Simulation summary

Crystal  Symmetry  Case  Functional  Result
Fe2 Mn3 O8 Zn1  No. 44  -  r2SCAN+U  largest atomic moment 3.96 μB; magnetisation 0.38 T; lead of parallel spins over the best other order -79 meV per magnetic atom
Li2Ag4O3  C2/m  -  PBEsol, fully quasi-harmonic  mean linear thermal expansion at 300 K in the full quasi-harmonic approximation by PBEsol 19.0 10⁻⁶/K
B4 Re2 Sc1 W3  No. 131  -  r2SCAN  bulk modulus 317 GPa
Co1 Mn1 Mo1 O6  No. 113  -  r2SCAN+rVV10  magnetic moment 0.00 μB/atom
Ac4Cu3RhO12  C2/m  -  r2SCAN  density 9.33 g/cm³; cohesive energy 5.56 eV/atom; states at Fermi level 0.207 per eV per atom
Ag1 Zr2  No. 139  -  r2SCAN  density 7.55 g/cm³; energy above competing phases -16 meV/atom; cohesive energy 4.85 eV/atom; states at Fermi level 0.52 per eV per atom
I2 Nb1 O4 Ta1  No. 11  -  r2SCAN  magnetic moment 0.00 μB/atom
Ge1 Hf3 O8  No. 121  -  PBE  density 9.17 g/cm³; energy above competing phases 12 meV/atom; cohesive energy 6.98 eV/atom
Br4 Cl4 N3 P3  No. 8  -  r2SCAN+D4  volume 26.2 Å³/atom
Br3 Rb1 Tl1  No. 12  -  HSE06  calculated band gap 2.45 eV
SmBiS  P4/nmm  -  PBEsol  energy to lift an f electron into the empty bands, in the Hubbard-I limit 6.1 eV
Ag3AsCl6  P21/m  -  r2SCAN  density 4.00 g/cm³; energy above competing phases 24 meV/atom; cohesive energy 2.63 eV/atom
GdMgOsB6  P2/m  -  r2SCAN  formation energy -0.40 eV/atom
F1 Tl1  No. 198  -  HSE06  calculated least direct gap 3.76 eV
Ga2 O8 Pb1 Zn3  No. 12  -  r2SCAN  volume 11.3 Å³/atom
Y5Sc3O12  P-1  -  r2SCAN  volume 12.7 Å³/atom
Bi6 Cd3 Cl8 Te2  No. 12  -  r2SCAN+rVV10  density 6.18 g/cm³; energy above competing phases 44 meV/atom
Cu11 O6  No. 12  -  r2SCAN  density 6.10 g/cm³; cohesive energy 4.01 eV/atom; states at Fermi level 0.245 per eV per atom
Cs2AgFeCl6  Fm-3m  transition: Néel  r2SCAN linear response  Curie-Weiss temperature by linear response -210 K
O3 Tl1 V1  No. 8  -  r2SCAN  magnetic moment 0.00 μB/atom
Ca1 Cl1 Mn1 O2  No. 12  -  r2SCAN+U  largest atomic moment 3.25 μB; magnetisation 0.00 T; lead of parallel spins over the best other order -57 meV per magnetic atom
V3Al  Fm-3m  -  PBE  volume 14.1 Å³/atom
Hf1 O4 Ra2  No. 139  -  r2SCAN  density 9.33 g/cm³; energy above competing phases -14 meV/atom; cohesive energy 6.25 eV/atom
Co1 Ni1  No. 187  double counting: fixed, kelvin: 600  PBEsol+DMFT at 600 K with a fixed double counting, paramagnetic  paramagnet's gap by DMFT 0.0 eV; mass enhancement by DMFT 2.2; electronic heat capacity coefficient γ by DMFT, per formula unit 37.3 mJ/(mol K²); paramagnet's largest lasting local moment along one axis by DMFT 0.9 μB; largest instantaneous local moment along one axis by DMFT 1.66 μB